First-principles data

Within DFT-r2SCAN, RbFe(CO3)2 (P-421m) is found to have a largest atomic moment of 3.78 μB, a magnetisation of 0.00 T and a lead of parallel spins over the best other order of -47 meV per magnetic atom. Within r2SCAN+rVV10, VOF (vanadium(III) oxyfluoride) (Pmn21, orthorhombic) is found to have a largest atomic moment of 1.52 μB, a magnetisation of 0.72 T and a lead of parallel spins over the best other order of 4 meV per magnetic atom. Within DFT-r2SCAN, Ba2ScOsO6 (Cmcm, orthorhombic) is found to have a largest atomic moment of 1.29 μB and a magnetisation of 0.26 T. Within DFT-PBE, Heusler Ni2FeSn is found to have a largest atomic moment of 2.88 μB, a magnetisation of 0.71 T, a size of the spin polarisation at Fermi level of 32 % and a lead of parallel spins over the best other order of 50 meV per magnetic atom. Within r2SCAN+U, K2FeO3 (C2/c) is found to have a largest atomic moment of 3.12 μB, a magnetisation of 0.00 T and a lead of parallel spins over the best other order of -50 meV per magnetic atom. Within DFT-r2SCAN, MgMn2Ni2Ge2 (P-4m2) is found to have a largest atomic moment of 3.67 μB, a magnetisation of 0.94 T, a size of the spin polarisation at Fermi level of 74 % and a lead of parallel spins over the best other order of 107 meV per magnetic atom. Fe3Cr8S16 (P-4m2, tetragonal) was studied in DFT-r2SCAN, where its largest atomic moment equals 3.49 μB, its magnetisation equals 0.24 T and its lead of parallel spins over the best other order equals -114 meV per magnetic atom. GdRu6SnC2 (Fm-3m, cubic) was studied in DFT-r2SCAN, where its largest atomic moment equals 7.01 μB, its magnetisation equals 0.59 T, its size of the spin polarisation at Fermi level equals 5 % and its lead of parallel spins over the best other order equals 4 meV per magnetic atom. LiEu2Ir (Fm-3m, cubic) was studied in DFT-r2SCAN, where its largest atomic moment equals 6.77 μB, its magnetisation equals 1.78 T, its size of the spin polarisation at Fermi level equals 72 % and its lead of parallel spins over the best other order equals 10 meV per magnetic atom. Within DFT-r2SCAN, Cs2NpO4 (I4/mmm) is found to have a largest atomic moment of 0.93 μB, a magnetisation of 0.00 T and a lead of parallel spins over the best other order of -12 meV per magnetic atom. Within r2SCAN+U, U5O13 (Pbcm, orthorhombic) is found to have a largest atomic moment of 0.90 μB, a magnetisation of 0.00 T and a lead of parallel spins over the best other order of -8 meV per magnetic atom. Mn3Fe4P (Im-3m, cubic) was studied in DFT-r2SCAN, where its largest atomic moment equals 2.56 μB, its magnetisation equals 1.99 T, its size of the spin polarisation at Fermi level equals 13 % and its lead of parallel spins over the best other order equals 12 meV per magnetic atom. Ca2FeO4 (I4/mmm, tetragonal) was studied in r2SCAN+U, where its largest atomic moment equals 3.41 μB, its magnetisation equals 0.56 T, its size of the spin polarisation at Fermi level equals 100 % and its lead of parallel spins over the best other order equals 4.5 meV per magnetic atom. Within DFT-r2SCAN, Ba3HfRe2O9 (P-3m1, trigonal) is found to have a largest atomic moment of 1.22 μB and a magnetisation of 0.00 T. Mn5P2Te2 (P-3m1, trigonal) was studied in DFT-r2SCAN, where its largest atomic moment equals 4.32 μB, its magnetisation equals 0.00 T, its size of the spin polarisation at Fermi level equals 0.0 % and its lead of parallel spins over the best other order equals -297.5 meV per magnetic atom. Li2FeO3 (C2/c) was studied in r2SCAN+U, where its largest atomic moment equals 3.41 μB, its magnetisation equals 0.00 T and its lead of parallel spins over the best other order equals -15 meV per magnetic atom. Within DFT-r2SCAN, Ac3CmBi4 (I4/mmm, tetragonal) is found to have a largest atomic moment of 6.97 μB, a magnetisation of 0.00 T, a size of the spin polarisation at Fermi level of 0.0 % and a lead of parallel spins over the best other order of -6 meV per magnetic atom. Within DFT-r2SCAN, Cu11O6 (C2/m, monoclinic) (remark: the magnetic order is undecided) is found to have a largest atomic moment of 0.20 μB, a magnetisation of 0.00 T, a size of the spin polarisation at Fermi level of 0.0 % and a lead of parallel spins over the best other order of -0.1 meV per magnetic atom. Y2Co15Al2 (R-3m, rhombohedral) was studied in DFT-r2SCAN, where its largest atomic moment equals 1.83 μB, its magnetisation equals 1.12 T and its size of the spin polarisation at Fermi level equals 46 %. CrVS3 (R-3, rhombohedral) was studied in r2SCAN+rVV10, where its largest atomic moment equals 2.65 μB, its magnetisation equals 0.00 T and its lead of parallel spins over the best other order equals -12 meV per magnetic atom. Within DFT-r2SCAN, LiMnCrO4 (Imma, orthorhombic) is found to have a largest atomic moment of 2.54 μB, a magnetisation of 0.00 T and a lead of parallel spins over the best other order of -23 meV per magnetic atom. NaLa2IrO6 (P21/c, monoclinic) was studied in DFT-r2SCAN (remark: the magnetic order is undecided), where its largest atomic moment equals 0.85 μB, its magnetisation equals 0.17 T and its lead of parallel spins over the best other order equals 1 meV per magnetic atom. Within r2SCAN+rVV10, KLuMnSe3 (Cmcm) is found to have a largest atomic moment of 4.08 μB, a magnetisation of 0.00 T and a lead of parallel spins over the best other order of -87 meV per magnetic atom. Within DFT-PBE, KGd2CrS5 (Cmcm) is found to have a largest atomic moment of 6.85 μB, a magnetisation of 0.00 T and a lead of parallel spins over the best other order of -13.8 meV per magnetic atom.